Computed values

Crystal, Space group, Case, Method, Result
trigonal Se, -, ε_biax = +3% in the (0001) plane, r2SCAN+D3(BJ), strain energy per atom 2.380 meV atom⁻¹; mean in-plane stress (negative in compression) 0.509 GPa
chalcopyrite-type CuPN2, -, ε_biax = -1.6% in the (110) plane, PBEsol, strain energy per atom 6.752 meV atom⁻¹; mean in-plane stress (negative in compression) -7.236 GPa
ordered Ga0.625Al0.375Te0.125Se0.875, "P3m1, #156", "under biaxial strain of -2.25% in the (0001) plane, other dimensions fixed", r2SCAN+D3(BJ), strain energy per atom 10.58 meV atom⁻¹; mean in-plane stress (negative in compression) -3.116 GPa
Cu2SiS3, Cmc21, -2% uniaxial strain along [100], r2SCAN+rVV10, strain energy per atom 2.372 meV atom⁻¹; uniaxial normal stress (compression negative) -2.176 GPa
La4S2TeSeH4, "C2/m, #12", ε_biax = -1.5% in the (010) plane, r²SCAN, strain energy per atom 4.423 meV atom⁻¹; mean in-plane stress (negative in compression) -2.446 GPa
Sr4SiGeO8, F222, +1.5% shear strain between [100] and [001], rigid-ion Morse (force field), strain energy per atom 0.290 meV atom⁻¹; σ_shear 0.382 GPa
GeSb2S4, R-3m, -3% biaxial strain in the (0001) plane, rVV10, strain energy per atom 15.16 meV atom⁻¹; mean in-plane stress (negative in compression) -3.489 GPa
WMo2Se2Te4, "P3m1, #156", ε_biax = +2% in the (0001) plane, optB88-vdW, strain energy per atom 9.886 meV atom⁻¹; mean in-plane stress (negative in compression) 2.978 GPa